Computed values

formula; symmetry; method; net magnetic moment μ [Bohr magnetons per atom]
BiGdF₆; Amm2, #38; r²SCAN; 0.88
Pt₂FeTi; P4/mmm, #123; r²SCAN; 0.49
Ca₂MgFeC₄O₁₂; P1̄, #2; r²SCAN+U; 0.20
CsBa2NpO5; Immm; r²SCAN+U; 0.00